formula; functional; remark; segregation energy, E_seg, with respect to the most stable bulk site in Cu (negative for attraction) [eV]
N migration along the Σ9 (221)[1-10] symmetrical tilt grain boundary in fcc Cu; r2SCAN; this method missed its lab check; -0.58